- Ru (space group P63/mmc), in tension along [2-1-13], other stresses relaxed: DFT-r2SCAN (remark: past the first instability in r2SCAN) volume strain ε_V in tension at ε = 7.5% 3.7 %, volume strain ε_V in tension at ε = 8.8% 4.2 %, volume strain ε_V in tension at ε = 10% 4.6 %, volume strain ε_V in tension at ε = 11.1% 4.9 %, volume strain ε_V in tension at ε = 12.5% 5.2 %, volume strain ε_V in tension at ε = 15% 5.1 %
- a free-standing (101) film of 6 cation layers cut from anatase (I41/amd) TiO2, 2×1 cell, bare, doped with 1 Si for Ti per 39 Å² cell, dopants in the outermost cation layer: r²SCAN on r²SCAN+rVV10 geometries (remark: the same calculation in r2SCAN+rVV10 missed its lab check) segregation energy E_seg with respect to the middle of the film (negative values favor segregation) 0.034 eV per Si
- Pt2Al3 (space group P-3m1), free-standing 3.11 nm thick (0001) film, 30 atomic layers, both faces Al-terminated and cut 0.97 Å above the next Pt layer, 300 K, current along [11-20]: DFT-r2SCAN (remark: not checked against measurements) ballistic conductance per unit width at E − E_F = -0.2 eV 20.4 G₀/nm, ballistic conductance per unit width at E − E_F = -0.1 eV 19.9 G₀/nm, ballistic conductance per unit width at E − E_F = +0.1 eV 18.1 G₀/nm, ballistic conductance per unit width at E − E_F = +0.2 eV 16.9 G₀/nm
- hydroxylated m-HfO2(-111) slab carrying 2.3 terminal OH, 2.3 bridging OH and 2.3 H2O per square nanometre, reaction O-H* + TiCl4 → O-TiCl3* + HCl (first ligand exchange), 1.31 nm² supercell: r²SCAN+rVV10 top of the slab's occupied states referenced to vacuum before the step -6.56 eV, energy of the slab's lowest unoccupied state relative to the vacuum level before reaction -1.74 eV